Computed values

Calculations on the Ni(O) alloy at 600 K with r²SCAN yield an intergranular segregation free energy of -1.46 eV, an E_seg at the most stable site of -1.78 eV and a ΔV per solute atom of 12.3 Å³.

With r²SCAN, we obtain for H in Ag at 400 K an intergranular segregation free energy of -0.00400 eV, an E_seg at the most stable site of -0.237 eV and a ΔV per solute atom of 3.13 Å³.

Calculations on the Cu(Si) alloy at 400 K with r²SCAN yield an intergranular segregation free energy of -0.432 eV, an E_seg at the most stable site of -0.515 eV and a ΔV per solute atom of 0.768 Å³.

With r²SCAN, we obtain for the Al(Cd) alloy at 500 K an intergranular segregation free energy of -0.370 eV, an E_seg at the most stable site of -0.544 eV and a ΔV per solute atom of 7.15 Å³.

With r²SCAN, we obtain for the Cu(Ge) alloy at 850 K an intergranular segregation free energy of -0.377 eV, an E_seg at the most stable site of -0.565 eV and a ΔV per solute atom of 3.68 Å³.

Calculations on In in Al at 550 K with r²SCAN yield an intergranular segregation free energy of -0.486 eV, an E_seg at the most stable site of -0.772 eV and a ΔV per solute atom of 9.99 Å³.

Calculations on the Cu(Ag) alloy at 450 K with r²SCAN yield an intergranular segregation free energy of -0.385 eV, an E_seg at the most stable site of -0.613 eV and a ΔV per solute atom of 6.21 Å³.

With r²SCAN, we obtain for Sn in Ag at 800 K an intergranular segregation free energy of -0.116 eV, an E_seg at the most stable site of -0.277 eV and a ΔV per solute atom of 5.85 Å³.

Calculations on the Ag host with N solute at T = 650 K with r²SCAN yield an intergranular segregation free energy of -0.231 eV, an E_seg at the most stable site of -0.578 eV and a ΔV per solute atom of 11.4 Å³.

With r²SCAN, we obtain for the Cu(V) alloy at 650 K an intergranular segregation free energy of -0.328 eV, an E_seg at the most stable site of -0.405 eV and a ΔV per solute atom of 3.91 Å³.

Calculations on the Al host with Bi solute at T = 750 K with r²SCAN yield an intergranular segregation free energy of -1.05 eV, an E_seg at the most stable site of -1.46 eV and a ΔV per solute atom of 19.3 Å³.

With r²SCAN, we obtain for Re in Cu at 650 K an intergranular segregation free energy of -0.270 eV, an E_seg at the most stable site of -0.362 eV and a ΔV per solute atom of 4.50 Å³.

Calculations on the Cu(Zr) alloy at 850 K with r²SCAN yield an intergranular segregation free energy of -0.992 eV, an E_seg at the most stable site of -1.22 eV and a ΔV per solute atom of 11.8 Å³.

With r²SCAN, we obtain for the Cu(As) alloy at 400 K an intergranular segregation free energy of -0.662 eV, an E_seg at the most stable site of -0.862 eV and a ΔV per solute atom of 5.12 Å³.

Calculations on the Cu(Au) alloy at 600 K with r²SCAN yield an intergranular segregation free energy of -0.319 eV, an E_seg at the most stable site of -0.631 eV and a ΔV per solute atom of 7.04 Å³.

Calculations on the Ni(Pd) alloy at 500 K with r²SCAN yield an intergranular segregation free energy of -0.401 eV, an E_seg at the most stable site of -0.669 eV and a ΔV per solute atom of 5.12 Å³.

With r²SCAN, we obtain for the Al(Mg) alloy at 500 K an intergranular segregation free energy of -0.328 eV, an E_seg at the most stable site of -0.421 eV and a ΔV per solute atom of 5.55 Å³.

With r²SCAN, we obtain for the Ag(Ge) alloy at 600 K an intergranular segregation free energy of -0.231 eV, an E_seg at the most stable site of -0.431 eV and a ΔV per solute atom of 0.09 Å³.

With r²SCAN, we obtain for K in Al at 550 K an intergranular segregation free energy of -1.79 eV, an E_seg at the most stable site of -2.53 eV and a ΔV per solute atom of 22.2 Å³.

With r²SCAN, we obtain for the Cu(Nb) alloy at 850 K an intergranular segregation free energy of -0.668 eV, an E_seg at the most stable site of -0.826 eV and a ΔV per solute atom of 8.15 Å³.

With r²SCAN, we obtain for the Al(O) alloy at 400 K an intergranular segregation free energy of -0.214 eV, an E_seg at the most stable site of -0.207 eV and a ΔV per solute atom of 9.61 Å³.

Calculations on the Cu host with B solute at T = 700 K with r²SCAN yield an intergranular segregation free energy of -1.41 eV, an E_seg at the most stable site of -1.69 eV and a ΔV per solute atom of 10.3 Å³.

Calculations on the Ni(Ag) alloy at 900 K with r²SCAN yield an intergranular segregation free energy of -0.597 eV, an E_seg at the most stable site of -0.917 eV and a ΔV per solute atom of 6.73 Å³.

Calculations on the Cu(Ga) alloy at 850 K with r²SCAN yield an intergranular segregation free energy of -0.231 eV, an E_seg at the most stable site of -0.296 eV and a ΔV per solute atom of 2.93 Å³.

Calculations on the Pt(Cu) alloy at 500 K with r²SCAN yield an intergranular segregation free energy of 0.078 eV, an E_seg at the most stable site of -0.037 eV and a ΔV per solute atom of -3.27 Å³.

Calculations on Ir in Ni at 650 K with r²SCAN yield an intergranular segregation free energy of -0.203 eV, an E_seg at the most stable site of -0.434 eV and a ΔV per solute atom of 4.86 Å³.

With r²SCAN, we obtain for the Ag(P) alloy at 550 K an intergranular segregation free energy of -0.432 eV, an E_seg at the most stable site of -0.754 eV and a ΔV per solute atom of -1.36 Å³.

With r²SCAN, we obtain for the Al(Sr) alloy at 600 K an intergranular segregation free energy of -1.68 eV, an E_seg at the most stable site of -2.55 eV and a ΔV per solute atom of 25.8 Å³.

With r²SCAN, we obtain for Br in Ni at 600 K an intergranular segregation free energy of -1.22 eV, an E_seg at the most stable site of -1.44 eV and a ΔV per solute atom of 8.07 Å³.

With r²SCAN, we obtain for the Al(Zn) alloy at 550 K an intergranular segregation free energy of -0.161 eV, an E_seg at the most stable site of -0.212 eV and a ΔV per solute atom of -1.00 Å³.

With r²SCAN, we obtain for the Ni(K) alloy at 600 K an intergranular segregation free energy of -1.94 eV, an E_seg at the most stable site of -2.02 eV and a ΔV per solute atom of 13.1 Å³.

With r²SCAN, we obtain for the Cu(Hf) alloy at 550 K an intergranular segregation free energy of -0.870 eV, an E_seg at the most stable site of -1.05 eV and a ΔV per solute atom of 10.8 Å³.